DFT results

## the reaction MoCl4(g) + 4/3 SiH3CH3(g) → Mo(s) + 4/3 SiCl3CH3(g) + 2 H2(g)
rev-vdW-DF2 results
remark: this method missed its lab check, putting depositions too far uphill
ΔE_elec of reaction: -3.03 eV
reaction free energy at 200 °C with each gas at 1 bar: -3.33 eV
reaction free energy at 300 °C with each gas at 1 bar: -3.38 eV
reaction free energy at 400 °C with each gas at 1 bar: -3.44 eV

## conversion of Ru(CH2CHCHCH2)(CO)3(g) + 3/4 CH3CH(CH3)OH(g) to Ru(s) + 3/4 CH3C(CH2)OH(g) + 1/4 CH2CHCHCH2(g) + 3 CH2CO(g)
RPBE//rev-vdW-DF2 results
remark: this method missed its lab check, putting depositions too far uphill
ΔE_elec of reaction: 3.18 eV
reaction free energy at 200 °C with each gas at 1 bar: 1.16 eV
reaction free energy at 300 °C with each gas at 1 bar: 0.79 eV
reaction free energy at 400 °C with each gas at 1 bar: 0.42 eV

## reaction Rh(C2H4)2Cp(g) + 10 O2(g) → Rh(s) + 9 CO2(g) + 9/2 H2(g) + 2 H2O(g)
RPBE//rev-vdW-DF2 results
remark: this method missed its lab check, putting depositions too far uphill
ΔE_elec of reaction: -40.40 eV
reaction free energy at 200 °C with each gas at 1 bar: -43.20 eV
reaction free energy at 300 °C with each gas at 1 bar: -43.68 eV
reaction free energy at 400 °C with each gas at 1 bar: -44.18 eV

## reaction Ir(acac)(CO)2(g) + 3 NH3(g) → Ir(s) + 3 HCN(g) + 4 CO(g) + 13/2 H2(g), acac: acetylacetonate
rev-vdW-DF2 results
remark: this method missed its lab check, putting depositions too far uphill
ΔE_elec of reaction: 10.90 eV
reaction free energy at 200 °C with each gas at 1 bar: 2.93 eV
reaction free energy at 300 °C with each gas at 1 bar: 1.63 eV
reaction free energy at 400 °C with each gas at 1 bar: 0.32 eV